1. O vacancy with 2 Al substituting for 2 neighboring Hf near the a-HfO2/a-In2O3 interface, 1.0 Å from interface 1 on the amorphous HfO2 side: r²SCAN (remark: one site in one model; a metastable level in HSE06; the same calculation in HSE06 missed its lab check) transition level above valence band of amorphous In2O3 (+2/+1) 0.43 eV, transition level above valence band of amorphous In2O3 (+1/0) 0.36 eV